Simulation summary

formula & case & method & remark & D_0 [eV] \\
\hline
gas-phase dissociation As(tBu)Cl2 → AsCl2 + tBu & - & CCSD(T)//ωB97X-D3(BJ) & not checked against measurements & 2.56 \\
gas-phase bond fission of MoS3 yielding MoS2 + S & - & r2SCAN-D4//ωB97X-D3(BJ) & not checked against measurements & 4.38 \\
loss of OH from TaO(OH)2 to give TaO(OH) in the gas phase & - & CCSD(T)//ωB97X-D3(BJ) & not checked against measurements & 5.47 \\
gas-phase dissociation BCl2(NMe2) → BCl(NMe2) + Cl & - & PBE0-D3(BJ)//ωB97X-D3(BJ) & not checked against measurements & 5.07 \\
gas-phase dissociation MoO2(Me-amd) → MoO2 + Me-amd & Me-amd: N,N'-dimethylacetamidinato & r2SCAN-D4//ωB97X-D3(BJ) & not checked against measurements & 4.89 \\
gas-phase dissociation AcOEt → CH3C(O)OCH2 + CH3 & parent molecule: ethyl acetate & PBE0-D3(BJ)//ωB97X-D3(BJ) & not checked against measurements; a structure keeps a stray imaginary mode & 3.67 \\
gas-phase dissociation MoCp(CO)3 → MoCp(CO)2 + CO & - & PBE0-D3(BJ)//ωB97X-D3(BJ) & not checked against measurements & 2.20 \\
gas-phase bond fission of SeH(CF3) yielding Se(CF3) + H & - & B2GP-PLYP-D3(BJ)//ωB97X-D3(BJ) & not checked against measurements & 3.20 \\
gas-phase dissociation GaMe(OiPr) → Ga(OiPr) + CH3 & - & r2SCAN-D4//ωB97X-D3(BJ) & not checked against measurements & 0.91 \\
gas-phase dissociation GeH3(NHtBu) → GeH2(NHtBu) + H & - & r2SCAN-D4//ωB97X-D3(BJ) & not checked against measurements & 3.22 \\
the gas-phase dissociation Rh(O2CH)2 → Rh(O2CH) + O2CH & - & PBE0-D3(BJ)//ωB97X-D3(BJ) & not checked against measurements & 3.84 \\
gas-phase dissociation Nb(NtBu)F → Nb(NtBu) + F & - & PBE0-D3(BJ)//ωB97X-D3(BJ) & not checked against measurements & 5.80 \\
gas-phase bond fission of Co(O)H2 yielding CoH2 + O & - & ωB97M-V//ωB97X-D3(BJ) & not checked against measurements; unsure, as CCSD(T) disagrees; the double hybrid and the other functionals disagree; a species has a lower, rearranged form; the neutral has a lower form & 2.68 \\
the gas-phase dissociation P(OH) → P + OH & - & r2SCAN-D4//ωB97X-D3(BJ) & not checked against measurements & 3.77 \\
gas-phase dissociation Bi(OtBu) → Bi + OtBu & - & ωB97M-V//ωB97X-D3(BJ) & not checked against measurements & 2.31 \\
the gas-phase dissociation TaF4(NHMe) → TaF3(NHMe) + F & - & PBE0-D3(BJ)//ωB97X-D3(BJ) & not checked against measurements & 6.16 \\
loss of NH2 from BF2(NH2) to give BF2 in the gas phase & - & PBE0-D3(BJ)//ωB97X-D3(BJ) & not checked against measurements & 5.69 \\
gas-phase bond fission of SiHBrI2 yielding SiBrI2 + H & - & CCSD(T)//ωB97X-D3(BJ) & not checked against measurements & 3.61 \\
gas-phase dissociation GeMe3(SiCl3) → GeMe3 + SiCl3 & - & r2SCAN-D4//ωB97X-D3(BJ) & not checked against measurements & 3.12 \\
gas-phase bond fission of WHCl3 yielding WHCl2 + Cl & - & r2SCAN-D4//ωB97X-D3(BJ) & not checked against measurements & 4.44 \\
gas-phase dissociation GaF3(thf) → GaF3 + THF & thf: tetrahydrofuran & r2SCAN-D4//ωB97X-D3(BJ) & not checked against measurements & 1.46 \\
the gas-phase dissociation Te(OH) → Te + OH & - & CCSD(T)//ωB97X-D3(BJ) & not checked against measurements & 2.60 \\
gas-phase dissociation AlF3(OMe2) → AlF3 + Me2O & - & r2SCAN-D4//ωB97X-D3(BJ) & not checked against measurements & 1.54 \\
gas-phase bond fission of C6F12O yielding CF3CFC(O)CF(CF3)2 + F & parent molecule: perfluoro(2-methyl-3-pentanone) & ωB97M-V//ωB97X-D3(BJ) & not checked against measurements & 4.53 \\
gas-phase dissociation BCl2(dmp) → BCl2 + dmp & dmp: 3-dimethylaminopropyl & r2SCAN-D4//ωB97X-D3(BJ) & not checked against measurements & 4.93 \\
the gas-phase dissociation Ta(OH)4 → Ta(OH)3 + OH & - & B2GP-PLYP-D3(BJ)//ωB97X-D3(BJ) & not checked against measurements & 4.41 \\
gas-phase bond fission of OsO3F2 yielding OsO3F + F & - & B2GP-PLYP-D3(BJ)//ωB97X-D3(BJ) & not checked against measurements & 3.54 \\
gas-phase dissociation Mo(allyl)2 → Mo(allyl) + allyl & - & ωB97M-V//ωB97X-D3(BJ) & not checked against measurements; a ground state's spin is unsure & 3.16 \\
gas-phase dissociation iPr → CH3CH + CH3 & parent molecule: isopropyl radical & r2SCAN-D4//ωB97X-D3(BJ) & not checked against measurements; a ground state's spin is unsure & 3.93 \\
the gas-phase dissociation La(iPrCp)3 → La(iPrCp)2 + iPrCp & - & B2GP-PLYP-D3(BJ)//ωB97X-D3(BJ) & not checked against measurements & 4.57 \\
reaction Si(NCO)(g) → Si(g) + NCO(g) & - & r2SCAN-D4//ωB97X-D3(BJ) & not checked against measurements & 4.65 \\
the gas-phase dissociation SnH2(NH2) → SnH(NH2) + H & - & r2SCAN-D4//ωB97X-D3(BJ) & not checked against measurements & 1.59 \\